Computed values

Within PBEsol, CdH12TeO9 [#146] is found to have a crystal density of 3.132 g/cm³, a nearest-neighbor distance averaged over all atoms of 1.181 Å, a cell length a of 9.146 Å, a lattice constant c of 8.697 Å and a ⟨dNN⟩ (Cd site, 6-fold coordination) of 2.305 Å.
Pt2HfNbS8 [#12] was studied in r2SCAN+SOC (remark: doubtful: it includes the strain energy of another functional's geometry), where its E_form equals -0.97 eV/atom.